Within LAK + Landauer transport, Si in the core of the Σ5 (001) CSL twist boundary in bcc Mo (substitutional (Mo replaced), solute loading 2.01 atoms per nm²) (remark: the same calculation in r2SCAN missed its lab check on pure metals' clean boundaries; may not be converged) is found to have a specific resistance added to the clean boundary's of -0.030 fΩ m², a specific resistance of 1.16 fΩ m², a mean electron reflection probability of 58.2 % and a Landauer conductance per area of 0.5001 ×10¹⁵ S/m². Within r2SCAN + Landauer transport, Ru at the Σ11 (113)[1-10] symmetric tilt grain boundary in fcc Cu (substituting for Cu, 4.72 solute atoms per nm²) (remark: this method missed its lab check on pure metals' clean boundaries; the solute hardly binds there; the solute's site lies off the boundary plane; may not be converged) is found to have a specific resistance added to the clean boundary's of 0.543 fΩ m², a specific resistance of 0.608 fΩ m², a mean electron reflection probability of 40.8 % and a Landauer conductance per area of 0.6713 ×10¹⁵ S/m². Within PBEsol + Landauer transport, Ta at the symmetric (10-11)[1-210] tilt GB in Ru (hcp) (substitutional (Ru replaced), solute loading 1.52 atoms per nm²) (remark: the same calculation in r2SCAN missed its lab check on pure metals' clean boundaries; may not be converged) is found to have a specific resistance added to the clean boundary's of 0.072 fΩ m², a specific resistance of 0.356 fΩ m², a mean electron reflection probability of 36.5 % and a Landauer conductance per area of 1.027 ×10¹⁵ S/m².